crystal  symmetry  theory  remark  result
Cd2SSe  R-3m  GGA-PBEsol  doubtful  density of states within about 0.2 eV of the Fermi energy 0.123 states/eV per atom
MoReSe4  P-6m2  vdW-DF-cx  -  density of states within about 0.2 eV of the Fermi energy 0.630 states/eV per atom; maximum local spin moment 0.001 μ_B